* Co2 Mo1 (Immm), +3% biaxial strain in the (001) plane: r2SCAN maximum first-shell bond length around cobalt 2.674 Å, relative change in the (001) interplanar spacing -1.791 %
* Co1 Ni1 Zr2 (P2_1/m), -1% biaxial strain in the (001) plane: r2SCAN maximum first-shell bond length around cobalt 2.794 Å, relative change in the (001) interplanar spacing 1.415 %
* Co1 Ir1 Mo1 W1 (Pmmm), +2.4% biaxial strain in the (001) plane: r2SCAN maximum first-shell bond length around cobalt 2.752 Å, relative change in the (001) interplanar spacing -1.849 %
* Co1 Mo3 (Immm): r2SCAN maximum first-shell bond length around cobalt 3.139 Å